Calculated properties

* Mo1 W2(001) surface (#139), 9.4-Å-thick slab: WC E_vac − EF 4.23 eV
* ordered Sn₀.₂₅Ge₀.₂₅Si₀.₅O₂ (#35), neutral Ge antisite on the Si site (Ge_Si) (site 1 of 2), 24-atom simulation cell, with respect to the elemental phases: DFT-LDA (remark: doubtful: it includes the strain energy of another functional's geometry) E_form 3.38 eV
* zinc blende Si₀.₅Ge₀.₅ (#216), Sb substituting for Si (Sb_Si), 1 out of 16: PW91 (remark: doubtful: it includes the strain energy of another functional's geometry) ΔE_sub 1.03 eV
* B2 IrAl(110) surface, 14.8-Å-thick slab: DFT (PBEsol) calculated E_gap 0.00 eV
* Mg5 O6 Zn1 (#8), neutral Li interstitial (Liᵢ), 36-atom simulation cell, with respect to the elemental phases: DFT (PBEsol) E_form 1.63 eV
* Ga3 Li1 Na2 S3 Se3(101̄0) surface (#157), 11.1-Å-thick slab: PBE+D3(BJ) (remark: doubtful: the cells may differ in a second way, such as a distortion that only some of them made, so their differences needn't come from the stated change) ionization energy 6.06 eV
* Ca1 Li2 Rb1 Se4 (#8), neutral Rb vacancy (V_Rb), 32-atom simulation cell, with respect to the elemental phases: DFT-LDA E_form 3.28 eV
* ordered MoSSe₀.₂₅Te₀.₇₅ (#8), Nb substituting for Mo (Nb_Mo) (next to 4 S and 2 Se), 1 out of 8: PBE+D3(BJ) ΔE_sub -1.04 eV
* Ge2BiSb3Te8 (Pm), sheet, 1 layer: rev-vdW-DF2 (remark: doubtful) ionization energy 5.34 eV
* ordered Ge₀.₅Si₀.₅O₂(110) surface (#109), 8.6-Å-thick slab: HSE06@PBE calculated smallest direct gap 4.874 eV
* ordered Sn₀.₃₇₅Si₀.₁₂₅Ge₀.₅ (#156): DFT (PBE) length of lattice vector a 4.259 angstrom, c-axis length 14.21 angstrom
* C2 Si1 Ti1 (#156), Ta substituting for Ti (Ta_Ti) (site 2 of 3), 1 out of 9: DFT (PBE) (remark: doubtful: the moment doesn't fit the electron count, so bands are partly filled on this k-mesh) total magnetic moment per cell 0.750 μ_B, highest spin magnetic moment among all atomic sites 0.089 μ_B
* HfSiSe (P4/nmm), (100) surface, 8.9 Å film: HSE06 hybrid DFT (remark: doubtful: the k-mesh, or the interpolation on it, may be too coarse) E_vac − EF 4.69 eV
* NaCl-type protactinium nitride, neutral C interstitial (Cᵢ), supercell of 32 atoms: r2SCAN meta-GGA mean density of states in a window of roughly ±0.4 eV centred on EF 0.702 states/eV per atom
* TaNbCN (R-3m), (11-20) surface, 6.3 Å film: DFT (PBEsol) mean density of states in a window of roughly ±0.2 eV centred on EF 0.557 states/eV per atom
* ordered Na₀.₇₅Li₀.₂₅AlO₂ (#5), neutral O vacancy (V_O) (site 3 of 4), 32-atom simulation cell, with respect to the elemental phases: MACE-MPA-0 (machine-learned potential) E_form 6.55 eV